Computed values

formula	symmetry	method	result
monoclinic MoZr5	C2/m, no. 12	HSE06	near-Fermi-level density of states (DOS, window half-width ≈ 0.2 eV) 0.909 states/eV per atom; shear modulus (VRH average) 47.92 GPa; Young's modulus E in the Hill approximation 123.6 GPa; Voigt-Reuss-Hill Poisson ratio ν_VRH 0.289; longitudinal wave speed c_L in a polycrystal 4.819 km s⁻¹; speed of sound (shear waves, polycrystal) 2.623 km s⁻¹
ZrVB4	P6/mmm	PBEsol	near-Fermi-level density of states (DOS, window half-width ≈ 0.2 eV) 0.309 states/eV per atom; unscreened plasma energy averaged over polarisation directions 5.751 eV; in-plane Drude plasma frequency 6.071 eV; c-axis Drude plasma frequency 5.049 eV; direction-averaged ρλ 9.103 10⁻¹⁶ Ω m²; in-plane ρλ product 8.216 10⁻¹⁶ Ω m²
monoclinic Au4MnZr	C2/m, no. 12	LDA	near-Fermi-level density of states (DOS, window half-width ≈ 0.2 eV) 0.453 states/eV per atom; spin polarization near the Fermi level 24.05 %; max. atomic spin moment m_s 3.846 μB
rhombohedral dititanium nitride	R-3m, no. 166	r2SCAN	near-Fermi-level density of states (DOS, window half-width ≈ 0.2 eV) 0.800 states/eV per atom; mean Fermi velocity ⟨v_F⟩ 3.076 10⁵ m/s; unscreened plasma energy averaged over polarisation directions 4.400 eV; in-plane Drude plasma frequency 4.181 eV; c-axis Drude plasma frequency 4.810 eV; direction-averaged ρλ 9.025 10⁻¹⁶ Ω m²